Calculated properties

With r2SCAN+rVV10, we obtain for Bi₂InTe₄ (R3̄m, rhombohedral) an a-axis plasma energy ħω_p of 2.48 eV, an intraband plasma frequency for b-axis polarisation of 2.48 eV, a plasma frequency ωp along c of 2.70 eV and an ωp (maximum over directions) of 2.70 eV. Calculations on Mn₂O₈V₃ (C2/m, monoclinic) with r2SCAN+rVV10 yield a crystallographic density Dx of 4.73 g/cc, a ΔE vs. competing phases of 34 meV per atom and an atomization energy per atom of 5.90 eV/atom. Calculations on Ca₆O₈Ti (Fm3̄m, cubic) with HSE06 hybrid DFT yield a formation energy per atom of -3.09 eV/atom. With r2SCAN+U, we obtain for Cu2Mg3O2(AsO4)2 (P-1) a crystallographic density Dx of 4.09 g/cc. With r2SCAN meta-GGA, we obtain for half-Heusler CoMnSb (F4̄3m, cubic) a bulk modulus B0 of 103 GPa. Calculations on pyrite-type MgTe₂ with r2SCAN0 yield a computed direct band gap of 2.77 eV, a computed electronic band gap Eg with SOC included of 2.66 eV, a crystallographic density Dx of 5.29 g/cc and a ΔE vs. competing phases of -26 meV per atom. Calculations on K3AuSi4 (Pmmn) with r2SCAN meta-GGA yield a computed band gap of 0.93 eV. Calculations on CoGa₆In₂ (Fm3̄m, cubic) with Meep, on r2SCAN yield a wire-grid extinction ratio (ER) at λ = 193 nm of 4.4 dB and a wire grid polarizer transmission (193 nm) of 27 %. With r2SCAN meta-GGA, we obtain for BeMgP₄Si₂ (I4̄, tetragonal) a volume per atom of 18.7 Å³ per atom. Calculations on foordite Nb₂O₆Sn with r2SCAN meta-GGA yield a crystallographic density Dx of 5.67 g/cc, a ΔE vs. competing phases of -29 meV per atom and an atomization energy per atom of 6.27 eV/atom. Calculations on the (101) facet of ClCs₃S (Pnma, orthorhombic) with r2SCAN meta-GGA yield an E_surf of 0.16 J m-2. Calculations on the (112) facet of Sb₂Ti (I4/mcm, tetragonal) with r2SCAN meta-GGA yield a workfunction of 4.47 eV. Calculations on NbSe₄Tl₃ (I4̄3m, cubic) with HSEsol yield a computed band gap of 2.57 eV. Calculations on ferberite (FeO₄W) with Meep, on r2SCAN+U with the gap of HSE06 yield a wire-grid extinction ratio (ER) at λ = 365 nm of 2.0 dB and a wire grid polarizer transmission (365 nm) of 93 %. Calculations on FLi₂NiO₂ (C2/m, monoclinic) with r2SCANh yield a computed band gap of 1.90 eV. Calculations on CuZnW2O8 (P1) with HSE06 hybrid DFT yield a computed band gap of 3.60 eV.